First-principles data

compound & space group & method & static ε_r \\
\hline
Na2MgCl4 & Pbam, no. 55 & r2SCAN & 6.9 \\
K3NaW2O8 & C2/c, no. 15 & r2SCAN & 7.2 \\